First-principles data

## amorphous InGaZnO4 of low density (5.53 g/cm³), O atom (neighbours Zn at 1.93 Å (which has 4 O), In at 2.05 Å (4 O), In at 2.21 Å (5 O), In at 2.59 Å (5 O); 3.42 Å from the defect) at an O vacancy holding one H (charge +1; as H on metal; the missing O was bonded to 2 In and 1 Ga; nearest metals In at 2.1 Å, In at 2.2 Å, Ga at 2.9 Å, Zn at 3.8 Å and Zn at 4.1 Å)
HSE06 on r2SCAN geometries results
remark: such values missed their lab check; a learned potential made the glass
¹⁷O quadrupolar coupling constant C_Q: 4.24 MHz
EFG asymmetry parameter η: 0.19